DFT results

[r2SCAN on HSE06 geometries] 4H-silicon carbide (space group No. 186), native C interstitial paired with P substituting for Si (C(i)–P(Si)), 4H polytype, charge 0, spin 1/2, on the hexagonal site of Si, about Cs symmetry, nucleus: C with 1 C at 1.40 Å, 1 P at 1.67 Å and 2 Si at 1.99 to 2.21 Å, part of the defect and with the most spin (remark: in a test radical the isotropic part was over 25% off the all-electron value): isotropic HFCC for ¹³C = 74.3 MHz, anisotropic ¹³C HFC A_aniso (A∥ = A_iso + 2A_aniso) = 47.5 MHz
[r2SCAN on HSE06 geometries] C (carbon) (space group No. 227), B–vacancy pair (VC–BC), charge -1, spin 1, about C3v symmetry, nucleus: C with 4 C at 1.51 to 1.56 Å, 1.51 Å from the atom with the most spin, mean of 3 alike (remark: in a test radical the isotropic part was over 25% off the all-electron value): isotropic HFCC for ¹³C = -9.51 MHz, anisotropic ¹³C HFC A_aniso (A∥ = A_iso + 2A_aniso) = 0.69 MHz